HSE06+D3(BJ) predicts that interstitial H near the interface of amorphous Al2O3 on SnO(001) (depth of 0.4 Å in amorphous Al$_{2}$O$_{3}$ from interface 1, 1 O neighbor(s) in charge state +1, 1 Sn neighbor(s) in charge state -1) (remark: one site in one model; one charge is only metastable; its depth differs with its charge; this method missed its lab check) has a transition level above valence band of SnO (+1/-1) of 0.74 eV, a transition level below conduction band of SnO (+1/-1) of -0.49 eV, a transition level above valence band of amorphous Al2O3 (+1/-1) of 3.73 eV and a transition level below conduction band of amorphous Al2O3 (+1/-1) of 1.71 eV.